monoclinic K2Hg2STeSe [Cm, monoclinic] by r²SCAN (remark: doubtful: it includes the strain energy of another functional's geometry) -> formation energy -0.75 eV per atom
monoclinic ZnNbVO6 [Cm, monoclinic], -1% uniaxial strain along [100] by PBEsol -> atomic volume 11.5 Å^3/atom
monoclinic C4H9N [P2_1/c, monoclinic], +6.75% shear strain between [100] and [010] by r2SCAN+D3(BJ) (remark: doubtful: the cell may not be fully relaxed) -> electron effective mass 1.28 m₀
monoclinic Mg2HgZnS4 [Cm, monoclinic], -1.5% biaxial strain in the (010) plane by r²SCAN -> atomic volume 22.2 Å^3/atom
LuF3 [Pmmn] by PBEsol -> atomic volume 11.2 Å^3/atom
tetragonal Fe3Pd4Si [I4/mmm, tetragonal] by OFR2 (remark: not the ground state) -> magnetization M 0.00 μ_B/atom
rhombohedral EuGe2P2 [R-3m, rhombohedral] by BEEF-vdW (remark: doubtful: it includes the strain energy of another functional's geometry) -> formation energy -0.45 eV per atom
monoclinic BaSrHfS4 [P2_1/m, monoclinic] by PET-MAD-S 1.6 (machine-learned potential) (remark: without LO-TO splitting) -> highest Γ-point phonon frequency 410 cm⁻¹
hexagonal Hf3Pt2NiAl3 [P-62m, hexagonal], +0.8% uniaxial strain along [0001] by LDA -> atomic volume 16.1 Å^3/atom
tetragonal Sc4In3N7 [I4/mmm, tetragonal] by WC -> harmonic mean of the directional hole effective masses 0.475 m₀
tetragonal Ti6MoFe [I4/mmm, tetragonal], +2.25% uniaxial strain along [001] by AM05 -> density of states within about 0.2 eV of the Fermi energy 1.423 states/eV per atom
Ti4Mo [R-3m] by HSE06 -> density of states within about 0.2 eV of the Fermi energy 0.542 states/eV per atom, polycrystalline shear modulus in the Voigt-Reuss-Hill approximation 51.09 GPa, Hill Young's modulus E_H 137.1 GPa, elastic stiffness coefficient c11 209.2 GPa, elastic stiffness coefficient c12 105.0 GPa, elastic stiffness coefficient c13 102.1 GPa
orthorhombic RuCo3Ni2 [Amm2, orthorhombic] by r²SCAN -> density of states within about 0.2 eV of the Fermi energy 0.917 states/eV per atom, DOS spin polarization near E_F -48.22 %, max. atomic spin moment m_s 1.967 μB
tetragonal MnCo3Al2Ga2 [P4/mmm, tetragonal], P4/mmm order with 25% unlike pairs by MACE-MPA-0 (machine-learned potential) -> formation energy -0.39 eV per atom
tetragonal InGa3P2Sb2 [I-4m2, tetragonal] by PBEsol -> atomic volume 25.6 Å^3/atom
Sc2ZrO [P63/mmc] by WC -> density of states within about 0.2 eV of the Fermi energy 0.833 states/eV per atom